First-principles data

CrSeI [P2₁/m] by r²SCAN+rVV10 -> hole mass (harmonic mean over directions) 1.054 m_e, largest spin moment on one atom 3.094 μB
UIr₂Ge₂(100) surface [P4/nmm], film thickness 8.3 Å by vdW-DF2 (remark: not the ground state; doubtful: it includes the strain energy of another functional's geometry) -> surface energy 0.5 J/m²
Mg8Rh2Au [P-1], neutral N interstitial, 33-atom cell by GGA-PBEsol -> density of states within about 0.4 eV of the Fermi level 0.335 states/eV per atom
Li₃TaNb₂Co₃Al₃ [Imm2] by HSE -> formation energy -0.2 eV per atom
InAu₂Sb [Pmma] by GGA-PBEsol -> density of states within about 0.4 eV of the Fermi level 0.373 states/eV per atom
ZrPo(101̄0) surface [P6₃/mmc], film thickness 9.8 Å by BEEF-vdW -> density of states within about 0.2 eV of the Fermi level 0.795 states/eV per atom
Cr₃Pd₂(110) surface [I4/mmm], film thickness 7.8 Å by MACE-MPA-0 (machine-learned potential) -> surface energy 1.5 J/m²
Ba₅SnS₆(010) surface [C2/m], film thickness 13.3 Å by HSE -> electron affinity 1.1 eV